Simulation summary

Calculations on tetragonal LaIrCN (P4/nmm, #129) with r²SCAN yield a zz component of the Ir electric-field-gradient tensor in its principal axis system of 12.9 ×10²¹ V/m² and an Ir quadrupolar asymmetry parameter η_Q of 0.00.

With r²SCAN+rVV10, we obtain for monoclinic RbAuSe3 (rubidium gold selenide) (C2/c, #15) a zz component of the Au electric-field-gradient tensor in its principal axis system of -47.6 ×10²¹ V/m² and an Au quadrupolar asymmetry parameter η_Q of 0.02.